DFT results

A Sc-for-Y substitution (Sc_Y) in LaY2Ir7Cu2 in C2/m (1 out of 6) was studied in r2SCAN, where its cell length a equals 9.211 Å, its length of lattice vector b equals 5.318 Å, its unit-cell parameter c equals 8.956 Å, its ⟨d_NN⟩ (dopant site, 16-fold coordination) equals 3.135 Å and its per-atom volume change ΔV/V_0 equals -0.584 %.
Within HSE06, Co4AgSe8 in I-4m2 is found to have an average DOS within approximately ±0.4 eV of the Fermi level of 0.342 states/eV per atom.
Within AM05, NbRhAu in I4mm is found to have an average DOS within approximately ±0.4 eV of the Fermi level of 0.629 states/eV per atom.
TaW in P-1 was studied in r²SCAN+rVV10, where its mean atomic volume equals 16.7 Å^3/atom.
Neutral interstitial P (P_i) in Y8Ge3PS4 in R-3m (relative to the pure elements, supercell of 32 atoms) was studied in r2SCAN, where its formation enthalpy equals 1.24 eV.
Within r2SCAN, a neutral Ti monovacancy (V_Ti) (13-fold site) in Ti5Mo in P-1 (supercell size: 36 atoms) is found to have an average DOS within approximately ±0.4 eV of the Fermi level of 1.200 states/eV per atom.
Within HSE06, the (100) surface of CsZnInP2 in C2/m (13.3 Å film) is found to have an E_vac − E_VBM of 3.95 eV.
Within LDA, a neutral Co-on-Ga antisite defect (Co_Ga) in HfCo2Ga in Fm-3m (supercell size: 32 atoms) is found to have an average DOS within approximately ±0.4 eV of the Fermi level of 0.842 states/eV per atom, a spin polarisation in the vicinity of the Fermi level of 17.94 %, a total spin moment m_s of the cell of 1.784 μB and a largest on-site spin moment of 1.101 μB.
Within PBEsol, La3GaAl4O12 in Cm (remark: doubtful) is found to have a harmonic mean of the directional hole effective masses of 1.515 mₑ.
Within PBEsol, the (010) surface of Hf2CuGe in P21/m (11.2 Å film) is found to have a calculated bandgap of 0.00 eV.
A neutral Hg monovacancy (V_Hg) in AgHg2GaSe4 in I-42m (relative to the pure elements, supercell of 32 atoms) was studied in HSE06 (remark: doubtful: it includes the strain energy of another functional's geometry), where its formation enthalpy equals 2.84 eV.
Within rVV10, BiSb3Se4Te2 in Cm (remark: doubtful: the gap is so narrow that the bands may be inverted) is found to have a m_e* of 0.11 mₑ.
SrNiSi2 in R3m was studied in PET-OMat-S (machine-learned potential), where its lowest zone-center optical phonon frequency (negative if imaginary) equals 113.7 1/cm.
A neutral Zr-on-Co antisite defect (Zr_Co) in Zr3Co2In3 in P31m (supercell size: 24 atoms) was studied in r2SCAN, where its average DOS within approximately ±0.4 eV of the Fermi level equals 0.662 states/eV per atom.
Within r²SCAN+D3(BJ), a Si-for-Ga substitution (Si_Ga) (site 6 of 6) in Ga6AlP2As5 in Cm (1 out of 12) is found to have a calculated largest gap near E_F of 1.341 eV and a calculated E_gap (HOMO-LUMO) of 0.000 eV.
Within LDA, the (100) surface of TiPt3 in I4/mmm (9.7 Å film) (remark: doubtful: it includes the strain energy of another functional's geometry) is found to have a surface energy of 2.75 J m-2.
Within r2SCAN, a neutral Sb-on-Ga antisite (site 4 of 6) in Ga6AlSb7 in Cm (42-atom cell, from the pure elements) is found to have a formation enthalpy of 2.12 eV.
Ta2PtAl3 in P6_3/mmc was studied in PET-OMat-S (machine-learned potential), where its elastic stiffness c44 equals 96.51 GPa, its polycrystalline Poisson's ratio ν (Hill average) equals 0.258, its polycrystalline longitudinal sound velocity equals 5.207 km s⁻¹, its v_t (polycrystal) equals 2.973 km s⁻¹ and its θ_D^el equals 393.8 K.
A (11-20) slab of LaPtBi in P6_3mc (film thickness 4.7 Å) was studied in r2SCAN, where its E_vac − E_CBM equals 3.61 eV.
Within PBEsol, La2Pt3ZnSn4 in P-4m2 is found to have an average DOS within approximately ±0.4 eV of the Fermi level of 0.404 states/eV per atom.
Fe2PtNi in R-3m was studied in r2SCAN, where its mean atomic volume equals 12.8 Å^3/atom.
The (010) surface of Cu2CdGeSSe3 in Cm (8.0 Å film) was studied in HSEsol, where its calculated minimum direct energy gap equals 1.938 eV.
Within BEEF-vdW, a La-for-Y substitution (La_Y) (next to 7 Pd) in Y4Pd3Cu in Pmm2 (1 out of 16) is found to have an average DOS within approximately ±0.4 eV of the Fermi level of 0.710 states/eV per atom.
Ca2Sc2Sb2P in I4/mmm was studied in PBEsol, where its lowest zone-center optical phonon frequency (negative if imaginary) equals 72.21 1/cm.
The (11-20) surface of NiPtBi2 in P-3m1 (10.7 Å film) was studied in mBEEF (remark: doubtful: it includes the strain energy of another functional's geometry), where its surface energy equals 0.74 J m-2.
Within r2SCAN, Au7Bi in Fm-3m is found to have a cell length a of 8.468 Å.
Within r²SCAN+rVV10, a neutral As monovacancy (V_As) in Ca6NiAs2 in P-62m (relative to the pure elements, supercell of 27 atoms) is found to have a formation enthalpy of 3.78 eV.
A (11-20)-oriented slab of Mg4Pt2GaGe (thickness t ≈ 11 Å (ordered-cell indices)) was studied in PBEsol, where its work function φ equals 4.26 eV.
Within r²SCAN+D4, a (11-20) slab of In3Al2P4Sb in R3m (film thickness 4.1 Å) (remark: doubtful: it includes the strain energy of another functional's geometry) is found to have a surface energy of 0.66 J m-2.
The (010) surface of La6BiSe5 in C2/m (19.5 Å film) was studied in HSE12s, where its average DOS within approximately ±0.2 eV of the Fermi level equals 0.423 states/eV per atom.
Within PBEsol, SrAu3 in R-3m is found to have a lowest zone-center optical phonon frequency (negative if imaginary) of 37.74 1/cm.
CuNiZn2Si in P2/m was studied in HSEsol, where its calculated bandgap equals 0.00 eV.